DFT results

We ran r2SCAN meta-GGA on interstitial H near the Si(001)/HfSiO4 interface (4.1 Å into the amorphous HfSiO4 from interface 2, the lower (001) face of Si against HfSiO4, bonded to 1 O at charge +1, bonded to 1 Hf + 1 Si at charge -1) (remark: one site in one model; shallow levels aren't counted; includes a wider rearrangement of the stack) and found that its thermodynamically stable charge state across the entire band gap of Si is 1 e.
When a Si dangling bond (backed by two O and one Si) with P in place of the Si near the interface of SiO2 on Si(111) (1.4 Å from interface 1 on the amorphous SiO2 side) is calculated with r2SCAN meta-GGA (remark: one site in one model; shallow levels aren't counted), the thermodynamically stable charge state across the entire band gap of Si is 0.00 e.